DFT results

Formula & Symmetry & Functional & Mixing energy relative to Ge and Sn in the Fd-3m structure [meV per atom] \\
\hline
ordered Sn0.5Ge0.5 & I-4m2 & MACE-MPA-0 (machine-learned potential) & 24.55 \\